Computed values

Be hopping along O-Ge(for Si⁴⁺)-O in amorphous SiO2, model E (around 141: Si-O-Si 164° and 120°) by HSE06 (VASP, on a learned potential's structure) -> formation energy (reference: atom in c-Si) -1.03 eV, diffusion barrier 0.94 eV
oxygen on a monolayer of Pt on Au(111) by the mean of r2SCAN and BEEF-vdW -> adsorption energy of oxygen at a coverage of 1/4 ML -1.51 eV, adsorption energy of oxygen on increasing the coverage from 1/4 to 1/2 ML -0.929 eV, differential adsorption energy of oxygen on going from 1/2 to 1 monolayer 0.363 eV, adsorbate-induced work function change at 1/4 ML -0.08 eV, out-of-plane O vibration frequency at 1/4 monolayer 387 cm^-1, energy to exchange the top two layers with adsorbed oxygen 0.39 eV per atom